First-principles data

| formula | symmetry | system | theory | conduction band minimum below the vacuum level [eV] |
|---|---|---|---|---|
| scheelite lutetium orthoniobate | I4_1/a, No. 88 | (112)-oriented surface, O-terminated, with 2 O beneath, from the bulk band edges | r²SCAN | 3.60 |